Simulation summary

the gas-phase dissociative ionization e⁻ + SiMe3(OEt) → SiMe2(OEt)⁺ + CH3 + 2 e⁻ by B2GP-PLYP-D3(BJ)//ωB97X-D3(BJ) (remark: not checked against measurements) -> thermochemical reaction threshold ΔE(0 K) 9.72 eV
gas-phase dissociative ionization e⁻ + AlMe(SMe) → Al(SMe)⁺ + CH3 + 2 e⁻ by CCSD(T)//ωB97X-D3(BJ) (remark: not checked against measurements) -> thermochemical reaction threshold ΔE(0 K) 9.98 eV
gas-phase dissociative electron attachment e⁻ + SnCl4(SMe2) → SnCl3(SMe2)⁻ (as loosely held pieces) + Cl by r²SCAN-D4//ωB97X-D3(BJ) (remark: not checked against measurements) -> thermochemical reaction threshold ΔE(0 K) -0.29 eV
gas-phase ion-pair formation e⁻ + InMe2(AsH3) → InMe2⁻ + AsH3⁺ + e⁻ by r²SCAN-D4//ωB97X-D3(BJ) (remark: not checked against measurements) -> thermochemical reaction threshold ΔE(0 K) 8.76 eV